{"compound": "MnCoGe4", "space_group": "I4/m", "system": "(110) surface", "method": "DFT-r2SCAN", "work function [eV]": 4.81}
{"compound": "Cu4WO5", "space_group": "Cm", "method": "DFT-r2SCAN", "calculated bandgap energy [eV]": 0.40}